a (100)-oriented PbFCl-type zirconium oxysulfide surface (slab thickness = 9.0 Å) was studied in PBEsol (remark: doubtful: it includes the strain energy of another functional's geometry), where its E_surf equals 1.1 J m-2.